Simulation summary

* Li2CaBr4 (space group C2/m): HSE06 E_f -1.96 eV per atom